Calculated properties

## BaEr₂Te₄ (001) (Pnma)
r2SCAN+rVV10 results
surface energy: 0.7 J/m²

## Li₂SrGeS₄ (001) (I4̄2m)
r²SCAN results
surface energy: 0.6 J/m²

## LuSb15Br48 (Cm), (100) surface
r2SCAN+rVV10 results
surface energy: 0.2 J/m²

## BiCuPtS2 (Cmc21), (130) surface
r²SCAN results
surface energy: 0.4 J/m²